First-principles data

Formula & Symmetry & Case & experiment & Theory & Result \\
\hline
Li2ZnGeS4 & Pc & - & band gap = 3.49 eV (β, monoclinic) & DD-r2SCANH with spin-orbit coupling & theoretical band gap 4.58 eV \\
Ti8Si & C2/m & (310) surface & - & DFT-PBEsol & work function 4.07 eV \\